Within r2SCAN, NbGa3 (space group I4/mmm) is found to have an imaginary part of the interband dielectric function at 0.5 eV of 5.7, an imaginary part of the interband dielectric function at 0.75 eV of 9.9, an imaginary part of the interband dielectric function at 1 eV of 11, an imaginary part of the interband dielectric function at 1.25 eV of 12, an imaginary part of the interband dielectric function at 1.5 eV of 15 and an imaginary part of the interband dielectric function at 2 eV of 24. La3IrAl3Ge2 (space group P-62m) was studied in r2SCAN, where its imaginary part of the interband dielectric function at 3 eV equals 21 and its imaginary part of the interband dielectric function at 5 eV equals 8.3. Within r2SCAN, Pt6Ga2B (space group Fm-3m) is found to have an imaginary part of the interband dielectric function at 0.5 eV of 7.7, an imaginary part of the interband dielectric function at 0.75 eV of 4.7, an imaginary part of the interband dielectric function at 1 eV of 9.9, an imaginary part of the interband dielectric function at 1.25 eV of 22, an imaginary part of the interband dielectric function at 1.5 eV of 29 and an imaginary part of the interband dielectric function at 2 eV of 45. FeIr2Pt (space group I-4m2) was studied in r2SCAN, where its imaginary part of the interband dielectric function at 3 eV equals 22 and its imaginary part of the interband dielectric function at 5 eV equals 7.2.